Zn₃AuSr₄ (space group Pmm2, #25) by r2SCAN meta-GGA → crystal density 5.00 g/cc, energy relative to competing phases 5 meV/atom, cohesive energy of the solid 2.24 eV atom⁻¹, density of states at the Fermi level 0.75 per eV per atom
NiZnGe₂O₆ (space group C2/c, #15) by r²SCAN+U → crystal density 5.54 g/cc, energy relative to competing phases 46 meV/atom
BiZnSb (space group P1, #1) by r²SCAN+rVV10 → crystal density 8.02 g/cc, energy relative to competing phases 146 meV/atom, cohesive energy of the solid 2.21 eV atom⁻¹, density of states at the Fermi level 0.28 per eV per atom
AgSbS₁₆F₆ (space group C2/c, #15) by r²SCAN+rVV10 → crystal density 2.80 g/cc, energy relative to competing phases -16 meV/atom, cohesive energy of the solid 3.29 eV atom⁻¹